Relaxed structures from a DFT study of Ge on In's site at the P core of the 30° Shockley partial in InP (F-43m)

They can include metastable forms and reference structures, such as a clean host or a free molecule. Learned potentials proposed many of the starting structures, and made any amorphous part.

The defect in the dipole's cell (GeIn287P288, charge +1), relaxed in r2SCAN:
576
Lattice="22.3452 -20.4671 0.9988 21.172 20.4671 -0.9253 0 0 16.707" pbc="T T T"
P 13.006 9.776 -0.399
In 27.551 7.217 -0.256
P 27.514 9.776 -0.256
In 15.435 10.626 -0.271
In 29.908 10.641 -0.34
P 17.896 6.391 -0.226
P 25.144 6.373 -0.195
In 20.319 7.23 -0.19
P 20.286 9.784 -0.204
In 22.701 10.629 -0.2
P 15.467 13.187 -0.245
P 22.702 13.186 -0.159
In 17.891 14.041 -0.168
In 25.107 14.034 -0.195
In 25.222 3.817 -0.136
P 17.967 16.599 -0.073
P 25.136 16.592 -0.107
In 20.389 17.469 -0.052
In 22.941 0.413 0.018
In 15.859 0.471 0.062
In 27.998 -2.983 0.234
P 13.464 -0.426 0.238
In 13.534 -3.032 0.317
P 30.531 -7.236 0.393
P 32.977 -3.745 0.37
In 11.174 -6.575 0.487
In 32.95 -6.324 0.486
P 11.22 -4.048 0.501
P 8.736 -7.279 0.622
In 6.351 -3.015 0.741
In 35.417 -2.928 0.852
P 6.447 -0.45 0.902
In 4.094 0.463 1.013
P 42.969 -0.44 1.106
In 40.572 0.426 1.171
P 35.622 -0.396 1.283
P 4.414 3.002 1.253
In 6.852 3.847 1.307
P 6.922 6.395 1.424
In 35.926 3.885 1.52
P 10.077 -0.579 1.632
P 35.969 6.438 1.559
In 9.362 7.195 1.623
P 11.928 2.74 1.746
P 33.522 3.126 1.69
In 31.146 7.284 1.703
P 31.129 9.833 1.731
In 11.797 10.669 1.667
P 14.228 6.338 1.769
P 28.762 6.385 1.827
P 16.647 9.769 1.827
In 26.317 10.632 1.84
In 14.328 3.781 1.861
In 28.828 3.823 1.888
P 21.529 6.379 1.905
In 16.66 7.21 1.854
In 23.942 7.226 1.894
P 23.909 9.783 1.884
In 19.069 10.625 1.883
P 19.089 13.184 1.923
P 26.315 13.193 1.878
In 21.504 14.041 1.938
P 31.263 -0.456 1.978
P 19.19 2.978 1.954
P 26.427 2.967 1.957
In 21.607 3.825 1.968
P 21.567 16.6 2.033
In 23.975 17.467 2.006
P 24.171 -0.443 2.107
Ge 12.207 0.38 2.051
In 19.363 0.431 2.128
In 26.575 0.412 2.07
P 16.958 -0.433 2.174
P 19.532 -17.481 2.3
In 21.937 -16.618 2.254
P 22.005 -14.06 2.337
In 24.419 -13.209 2.344
In 21.997 -6.394 2.337
P 21.929 -3.838 2.259
In 17.119 -2.988 2.292
In 24.345 -2.993 2.268
In 33.509 0.658 2.334
In 17.198 -13.191 2.398
P 24.444 -10.651 2.372
P 17.2 -10.634 2.425
In 19.609 -9.795 2.375
In 26.864 -9.806 2.418
P 19.584 -7.237 2.355
P 26.856 -7.248 2.385
In 14.754 -6.418 2.444
P 14.722 -3.852 2.398
P 29.233 -3.843 2.356
In 31.653 -2.953 2.394
In 29.28 -6.4 2.461
In 9.989 -3.094 2.493
P 31.732 -10.699 2.564
In 12.374 -9.824 2.567
P 12.356 -7.268 2.61
P 34.165 -7.224 2.602
In 7.543 -6.423 2.719
In 36.599 -6.4 2.83
P 7.581 -3.859 2.78
In 7.827 0.464 2.846
P 36.66 -3.842 2.922
In 39.106 -3.008 3.021
P 2.984 -0.44 3.107
P 39.374 -0.459 3.241
In 0.591 0.437 3.165
In 36.982 0.374 3.353
P 8.139 2.95 3.383
P 37.1 2.959 3.573
P 10.601 6.262 3.714
In 34.773 7.267 3.665
In 10.605 3.675 3.758
In 32.38 3.984 3.806
P 32.344 6.514 3.795
In 13.005 7.205 3.838
P 13.007 9.775 3.773
In 29.925 10.656 3.831
In 27.558 7.234 3.917
P 27.525 9.793 3.919
In 15.432 10.633 3.904
P 15.456 13.195 3.931
P 15.542 2.978 3.987
P 30.035 2.965 3.964
In 17.976 3.825 4.032
In 25.222 3.821 4.038
P 17.89 6.376 3.954
P 25.153 6.378 3.979
In 20.312 7.225 3.987
P 20.287 9.781 3.971
In 22.702 10.633 3.976
P 22.716 13.193 4.015
In 17.88 14.041 4.013
In 25.124 14.05 3.98
In 30.122 0.385 4.106
P 22.817 2.97 4.064
P 17.945 16.598 4.115
P 25.192 16.614 4.064
In 20.364 17.465 4.13
P 27.73 -0.455 4.197
P 13.127 -0.373 4.167
P 20.579 -0.438 4.204
In 15.639 0.441 4.178
In 22.977 0.419 4.188
P 23.134 -17.473 4.34
In 25.55 -16.609 4.347
In 20.726 -2.991 4.342
In 18.317 -16.627 4.398
P 25.628 -14.054 4.437
In 20.795 -13.208 4.431
P 23.207 -7.243 4.435
In 18.381 -6.397 4.446
P 18.321 -3.84 4.377
P 25.563 -3.848 4.377
In 13.453 -2.974 4.419
In 27.985 -2.997 4.419
P 18.387 -14.062 4.475
In 28.049 -13.205 4.504
P 20.812 -10.647 4.463
P 28.092 -10.646 4.518
In 16 -9.8 4.527
In 23.226 -9.8 4.458
P 15.976 -7.244 4.517
In 25.628 -6.403 4.462
P 32.991 -3.733 4.544
P 13.601 -10.654 4.622
In 30.522 -9.802 4.631
P 30.535 -7.23 4.569
In 11.114 -6.368 4.674
In 32.954 -6.316 4.661
P 11.056 -3.765 4.701
P 8.732 -7.253 4.798
In 6.431 -2.997 4.91
In 35.458 -2.97 5.023
P 6.74 -0.437 5.014
In 4.287 0.431 5.146
In 33.594 0.651 5.132
P 42.888 -0.442 5.295
In 40.496 0.43 5.374
P 4.448 2.984 5.417
P 35.842 -0.472 5.486
In 6.878 3.827 5.477
P 6.936 6.383 5.585
In 35.953 3.894 5.679
P 35.977 6.445 5.742
In 9.375 7.185 5.776
In 11.797 10.67 5.84
P 11.848 2.902 5.936
P 33.565 3.103 5.863
In 31.139 7.295 5.901
P 31.127 9.842 5.912
In 14.286 3.807 6.047
In 28.816 3.828 6.03
P 14.235 6.364 5.95
P 28.757 6.389 6
In 16.665 7.222 6.03
P 16.651 9.779 6
In 26.309 10.616 6.017
P 19.193 2.975 6.132
P 26.418 2.967 6.131
In 21.608 3.82 6.145
P 21.527 6.374 6.079
In 23.94 7.218 6.067
P 23.901 9.774 6.06
In 19.074 10.628 6.058
P 19.096 13.186 6.094
P 26.295 13.172 6.06
In 21.509 14.044 6.109
P 16.924 -0.432 6.242
P 31.469 -0.385 6.181
P 21.575 16.603 6.196
In 23.982 17.478 6.162
P 24.144 -0.448 6.301
In 19.337 0.425 6.25
In 26.538 0.412 6.272
In 21.922 -16.613 6.433
P 21.923 -3.839 6.447
In 17.093 -2.983 6.44
P 19.514 -17.477 6.478
P 22 -14.055 6.515
In 24.412 -13.197 6.523
P 24.446 -10.64 6.549
P 19.58 -7.234 6.542
In 21.994 -6.394 6.52
P 14.689 -3.823 6.497
P 29.26 -3.82 6.53
In 24.339 -2.997 6.452
In 12.05 0.415 6.503
In 17.206 -13.187 6.577
P 17.202 -10.631 6.613
In 19.611 -9.792 6.557
In 26.868 -9.796 6.598
P 26.866 -7.237 6.562
In 14.749 -6.393 6.589
In 29.293 -6.382 6.637
In 31.683 -2.909 6.57
P 31.736 -10.706 6.73
In 12.374 -9.827 6.703
P 12.359 -7.274 6.7
P 34.163 -7.224 6.777
In 7.521 -6.457 6.908
In 9.911 -3.104 6.928
In 36.596 -6.403 7.019
P 7.519 -3.907 7.001
P 36.648 -3.846 7.129
In 39.087 -2.992 7.21
P 3.008 -0.427 7.199
In 7.663 0.456 7.248
In 0.61 0.438 7.283
P 39.315 -0.44 7.465
In 36.922 0.453 7.607
P 8.089 2.97 7.588
P 9.913 -0.629 7.733
P 37.101 3.01 7.763
In 34.76 7.281 7.842
P 10.58 6.324 7.91
In 10.554 3.753 7.953
In 32.366 3.901 7.954
P 32.352 6.457 7.962
In 13 7.224 8.015
P 13.009 9.792 7.95
In 29.906 10.637 8.013
P 15.559 2.98 8.148
P 29.999 2.998 8.129
P 17.898 6.391 8.129
In 27.549 7.213 8.098
P 20.286 9.783 8.149
P 27.512 9.771 8.097
In 15.438 10.635 8.081
P 15.469 13.194 8.107
In 30.176 0.449 8.212
P 22.811 2.965 8.245
In 17.975 3.843 8.201
In 25.22 3.814 8.219
P 25.142 6.369 8.158
In 20.319 7.229 8.163
In 22.7 10.627 8.153
P 22.698 13.184 8.194
In 17.893 14.045 8.185
In 25.102 14.032 8.158
P 25.127 16.589 8.244
P 27.781 -0.439 8.345
P 17.967 16.602 8.28
In 20.389 17.471 8.302
P 13.502 -0.477 8.42
P 20.512 -0.432 8.378
In 15.845 0.446 8.366
In 22.926 0.411 8.37
P 23.14 -17.473 8.505
In 25.559 -16.61 8.505
P 18.282 -3.826 8.547
In 20.695 -2.983 8.517
In 18.33 -16.615 8.585
P 25.634 -14.055 8.601
In 20.798 -13.202 8.613
P 20.817 -10.643 8.642
In 23.231 -9.796 8.638
P 23.214 -7.239 8.613
In 18.358 -6.385 8.622
In 25.634 -6.395 8.639
P 25.575 -3.839 8.553
In 13.537 -3.033 8.626
In 27.998 -2.984 8.589
P 18.392 -14.053 8.657
In 28.061 -13.217 8.671
P 28.094 -10.656 8.691
In 15.98 -9.784 8.7
P 15.945 -7.22 8.688
P 30.534 -7.237 8.744
P 32.978 -3.744 8.723
P 13.573 -10.626 8.801
In 30.524 -9.811 8.801
In 11.171 -6.573 8.838
In 32.952 -6.323 8.838
P 11.222 -4.054 8.848
P 8.733 -7.286 8.975
In 6.339 -3.008 9.097
In 35.418 -2.927 9.205
P 6.389 -0.444 9.243
In 4.056 0.472 9.359
P 42.968 -0.438 9.462
In 40.571 0.427 9.526
P 35.624 -0.395 9.637
P 4.407 3.006 9.605
In 6.853 3.84 9.665
P 6.923 6.393 9.778
In 35.927 3.887 9.874
P 35.969 6.441 9.913
P 9.973 -0.636 9.976
P 33.522 3.127 10.044
In 9.36 7.211 9.973
In 11.798 10.677 10.02
P 11.899 2.924 10.069
P 14.249 6.389 10.12
In 31.145 7.283 10.057
P 31.128 9.831 10.085
In 14.307 3.837 10.199
In 28.826 3.82 10.242
P 28.761 6.382 10.181
In 16.675 7.236 10.207
In 23.939 7.221 10.247
P 16.657 9.79 10.18
P 23.904 9.777 10.238
In 19.078 10.636 10.236
In 26.312 10.622 10.193
P 26.304 13.18 10.231
P 31.265 -0.457 10.332
P 19.183 2.977 10.307
P 26.426 2.965 10.311
In 21.599 3.822 10.322
P 21.526 6.376 10.258
P 19.094 13.193 10.277
In 21.507 14.046 10.292
In 26.566 0.41 10.423
P 21.568 16.604 10.387
In 23.976 17.469 10.36
P 16.929 -0.424 10.52
P 24.159 -0.443 10.46
In 12.243 0.412 10.459
In 19.336 0.428 10.477
In 21.936 -16.617 10.607
P 21.918 -3.834 10.611
In 17.096 -2.977 10.643
In 24.336 -2.993 10.621
P 19.531 -17.48 10.654
P 22.007 -14.059 10.691
In 24.422 -13.209 10.697
P 24.447 -10.651 10.726
In 19.606 -9.788 10.729
P 19.576 -7.23 10.708
P 26.858 -7.249 10.739
In 21.991 -6.39 10.691
P 14.699 -3.837 10.745
P 29.235 -3.846 10.71
In 31.654 -2.954 10.748
In 33.51 0.659 10.687
In 17.196 -13.183 10.753
P 17.195 -10.624 10.78
In 26.868 -9.807 10.772
In 14.746 -6.398 10.794
In 29.283 -6.404 10.815
In 9.957 -3.102 10.828
P 31.732 -10.686 10.917
In 12.371 -9.821 10.92
P 12.353 -7.267 10.962
P 34.166 -7.218 10.956
In 7.529 -6.44 11.07
P 7.558 -3.885 11.131
In 36.601 -6.396 11.184
In 7.827 0.432 11.164
P 36.662 -3.838 11.276
In 39.109 -3.006 11.375
P 2.981 -0.439 11.469
In 0.589 0.437 11.524
P 39.377 -0.457 11.597
In 36.984 0.374 11.708
P 8.137 2.931 11.733
P 37.1 2.96 11.926
In 34.773 7.27 12.019
In 10.588 3.732 12.087
P 10.59 6.31 12.084
P 32.344 6.515 12.149
P 13.009 9.79 12.129
In 32.38 3.985 12.16
In 13.005 7.221 12.188
In 29.924 10.654 12.185
P 15.53 2.977 12.322
P 30.035 2.965 12.317
P 17.892 6.379 12.306
P 25.151 6.376 12.333
In 20.313 7.225 12.341
In 27.557 7.232 12.271
P 20.289 9.782 12.325
P 27.523 9.79 12.273
In 15.435 10.642 12.258
In 22.704 10.633 12.33
P 15.458 13.202 12.286
In 25.125 14.049 12.333
P 22.813 2.968 12.417
In 17.96 3.825 12.379
In 25.218 3.819 12.391
P 22.716 13.193 12.369
In 17.883 14.045 12.367
P 25.194 16.613 12.418
P 27.728 -0.457 12.547
In 22.961 0.416 12.542
In 30.12 0.384 12.458
P 17.948 16.602 12.471
In 20.367 17.467 12.486
P 20.557 -0.435 12.561
In 15.662 0.435 12.578
P 23.132 -17.472 12.694
In 25.549 -16.609 12.7
P 18.306 -3.832 12.729
P 25.561 -3.848 12.728
In 20.714 -2.987 12.696
P 13.223 -0.434 12.708
In 18.318 -16.625 12.751
P 18.388 -14.06 12.826
P 25.631 -14.054 12.792
In 20.795 -13.207 12.784
P 20.811 -10.646 12.814
In 23.226 -9.8 12.81
P 23.206 -7.242 12.785
In 18.372 -6.389 12.801
In 25.627 -6.403 12.814
In 13.471 -2.986 12.817
In 27.984 -2.999 12.771
In 28.053 -13.206 12.858
P 28.094 -10.647 12.874
In 15.995 -9.786 12.882
P 15.963 -7.227 12.875
P 30.537 -7.232 12.926
P 32.992 -3.733 12.898
P 13.6 -10.65 12.977
In 30.524 -9.804 12.99
In 11.109 -6.362 13.022
In 32.956 -6.316 13.016
P 11.056 -3.764 13.038
P 8.73 -7.257 13.15
In 6.434 -3 13.26
In 35.459 -2.97 13.377
P 6.756 -0.442 13.364
In 4.304 0.427 13.5
In 33.595 0.651 13.486
P 42.894 -0.441 13.657
In 40.5 0.43 13.732
P 35.842 -0.472 13.84
P 4.448 2.982 13.77
In 6.879 3.821 13.811
P 6.935 6.377 13.943
In 35.953 3.895 14.032
P 35.977 6.446 14.095
P 33.566 3.104 14.216
In 9.37 7.187 14.151
In 11.797 10.669 14.199
P 11.854 2.894 14.271
P 14.235 6.368 14.3
In 31.14 7.297 14.255
P 31.127 9.843 14.267
In 14.285 3.812 14.38
In 28.816 3.828 14.383
P 21.527 6.375 14.434
P 28.757 6.39 14.354
In 16.665 7.224 14.38
In 23.941 7.22 14.421
P 16.652 9.781 14.353
P 23.904 9.776 14.414
In 19.075 10.63 14.411
In 26.312 10.62 14.37
P 19.098 13.187 14.448
P 26.301 13.177 14.414
P 31.468 -0.385 14.533
P 19.19 2.975 14.479
P 26.418 2.967 14.483
In 21.606 3.82 14.497
In 21.512 14.045 14.463
In 23.989 17.477 14.516
P 16.927 -0.432 14.649
P 24.143 -0.448 14.649
In 19.341 0.426 14.627
In 26.537 0.412 14.622
P 21.58 16.604 14.552
P 19.515 -17.477 14.831
In 21.923 -16.614 14.787
P 21.923 -3.839 14.796
In 17.099 -2.984 14.808
In 24.338 -2.997 14.802
P 22 -14.056 14.868
In 17.205 -13.186 14.928
In 24.413 -13.198 14.876
P 24.446 -10.641 14.902
In 19.611 -9.792 14.908
P 19.58 -7.235 14.89
P 26.866 -7.237 14.914
In 21.993 -6.394 14.871
P 14.693 -3.821 14.899
P 29.26 -3.82 14.883
In 31.682 -2.909 14.924
In 12.109 0.421 14.897
P 17.201 -10.629 14.962
In 26.868 -9.796 14.951
In 14.748 -6.392 14.965
In 29.292 -6.383 14.991
P 31.735 -10.704 15.099
In 12.374 -9.823 15.057
P 12.356 -7.268 15.052
P 34.163 -7.225 15.134
In 7.528 -6.451 15.258
In 9.934 -3.103 15.269
In 36.596 -6.403 15.375
P 7.536 -3.898 15.352
P 36.648 -3.846 15.484
In 39.087 -2.993 15.564
P 3.032 -0.428 15.562
In 0.627 0.435 15.644
In 7.694 0.45 15.595
P 39.315 -0.441 15.819
P 8.082 2.963 15.938
In 36.921 0.453 15.961
P 9.97 -0.61 16.098
P 37.101 3.009 16.116
In 34.761 7.28 16.194
In 10.549 3.7 16.284
In 32.366 3.901 16.307
P 10.587 6.281 16.283
P 32.352 6.457 16.315
In 13 7.205 16.37
P 15.564 2.987 16.491
P 29.999 2.998 16.482
In 30.177 0.45 16.563
P 22.813 2.966 16.597
In 17.986 3.845 16.551
P 20.532 -0.434 16.739
P 27.782 -0.438 16.695
P 23.143 -17.474 16.859
In 18.33 -16.617 16.938
In 25.562 -16.614 16.858
P 18.298 -3.834 16.903
P 25.576 -3.839 16.903
In 20.708 -2.986 16.873
P 18.392 -14.055 17.007
P 25.632 -14.058 16.956
In 20.798 -13.204 16.965
In 28.057 -13.218 17.023
P 28.092 -10.656 17.046
P 20.818 -10.645 16.992
In 23.231 -9.797 16.989
P 15.954 -7.233 17.047
P 23.215 -7.24 16.963
In 18.366 -6.393 16.978
In 25.634 -6.395 16.99
In 15.984 -9.794 17.055
P 13.574 -10.627 17.153
In 30.52 -9.809 17.162
